Calculated properties

the reaction Ru(Me-amd)* + O* → Ru* + CH3NC(CH3)(O)NCH3* on Ru(10-15), Me-amd: N,N'-dimethylacetamidinate; RPBE//rev-vdW-DF2 (remark: this method puts whole depositions too far uphill); ΔE$_r$ (each adsorbed species calculated separately) 2.02 eV
elementary step CH$_3$CHC* + * → CH$_2$CHC* + H* on Mo(321); rev-vdW-DF2 (remark: not checked against measurements); ΔE$_r$ (each adsorbed species calculated separately) -0.84 eV